Simulation summary

Within GGA-PBEsol, hcp Ru (11-21)[1-100] symmetric tilt grain boundary containing Cu (one solute per 0.84 nm² of boundary area) (remark: the same calculation in r2SCAN missed its lab check) is found to have a ΔE_seg for the most stable segregation site, bulk Ru substitutional reference (negative = attractive) of -0.56 eV.
Zn at the Ru/TiN coincidence phase boundary, (0001) plane of Ru against the Ti-terminated (111) plane of TiN (one solute atom per 1.01 nm², with TiN strained 0.3% and 0.3% to fit a 16:13 surface-cell match at 13.9° rotation) was studied in r²SCAN (remark: not checked against measurements; an idealized interface, with no sites tried inside the TiN), where its ΔE_seg for the most stable segregation site, bulk Ru substitutional reference (negative = attractive) equals -0.53 eV.
Within r²SCAN, Zn at the coincidence interface between Ru(0001) and bcc Ta(110) (substituting on the most open Ru site, one solute atom per 0.76 nm², matched at 6:5 surface cells, rotated by 19.5°, Ta strained by 0.2% and -1.8%) (remark: not checked against measurements; an idealized interface, with no sites tried inside the Ta) is found to have a dopant or impurity segregation energy, bulk Ru substitutional site as zero (negative if trapped) of -0.41 eV.